First-principles data

Q: What does r2SCAN meta-GGA give for a Sr$_{4}$Sb$_{2}$N(100) slab in No. 139 (10.0 Å film)?
A: The surface energy σ is 0.68 J m⁻².

Q: What does DFT (PBEsol) give for a PuPt$_{2}$Si$_{2}$(100) slab in No. 129 (8.4 Å film) (remark: not the ground state)?
A: The surface energy σ is 1.49 J m⁻².

Q: What does r2SCAN+SOC give for a Ta$_{5}$VMo$_{4}$(110) slab in No. 123 (4.5 Å film) (remark: doubtful: it includes the strain energy of another functional's geometry)?
A: The surface energy σ is 2.85 J m⁻².

Task: estimate the rVV10 result for a SrIr$_{2}$Ge$_{2}$(100) slab in No. 139 (6.3 Å film) (remark: doubtful: it includes the strain energy of another functional's geometry).
Answer: surface energy σ 1.44 J m⁻²

Task: estimate the PET-MAD-S 1.6 (machine-learned potential) result for the (010) surface of Ga2Al2AsSb3 in Cm (6.4 Å film).
Answer: surface energy σ 0.65 J m⁻²

Task: estimate the AM05 result for a LaRhPdSi$_{2}$(100) slab in No. 119 (4.1 Å film) (remark: doubtful: it includes the strain energy of another functional's geometry).
Answer: surface energy σ 1.61 J m⁻²

Task: estimate the MACE-MPA-0 (machine-learned potential) result for a PdNiIn$_{3}$(11$\bar{2}$0) slab in No. 164 (8.9 Å film).
Answer: surface energy σ 0.75 J m⁻²

Q: What does DFT (PBEsol) give for the (0001) surface of D024 ZrPt3 in P63/mmc (20.8 Å film)?
A: The surface energy σ is 2.12 J m⁻².